Task: estimate the r2SCAN meta-GGA result for an In atom (bonded to 6 O; 3.64 Å from the defect) at an O vacancy with one H 3.1 Å away (charge -1; as H on metal; the missing O was bonded to 1 In, 2 Ga and 1 Zn; the metals nearest to the vacant site are Zn at 1.6 Å, In at 2.0 Å, Ga at 2.3 Å, In at 3.2 Å and Ga at 3.4 Å) in amorphous InGaZnO4 of low density (5.24 g/cm³) (remark: not checked against measurements; a learned potential made the glass; it may ionize in a larger cell; metals trap two of the electrons, and in HSE06 such forms are almost never as stable as charge +1; without the cell's charged background, about 0.2 eV higher per unit of positive charge; with the core hole its sign may differ).
Answer: initial-state In 1s binding-energy shift (relative to its element's mean in the defect-free film) -0.31 eV and initial-state In 1s binding-energy shift (relative to the same atom without the defect) -0.36 eV